| Crystal | Symmetry | Functional | Remark | Result |
|---|---|---|---|---|
| SrMoF6 | Fm-3m | DFT-PBEsol | - | a 8.695 Å; ρ 3.006 g/cm³; average distance from each atom to its closest neighbor 2.008 Å |
| Al6As5Sb | P3m1 | MACE-MPA-0+D3(BJ) (machine-learned potential) | without LO-TO splitting | highest phonon wavenumber at q = 0 (without LO–TO splitting) 376 cm^-1 |
| CaCuCl6 | R-3 | GAM | doubtful: the average over energy may be far from the value at the Fermi level itself, and can even change the other way | density of electronic states g(E) within roughly 0.2 eV on either side of the Fermi level 0.987 states/eV per atom |
| Ca2CdTe3 | Immm | DFT-PBEsol | - | computed Eg 0.98 eV |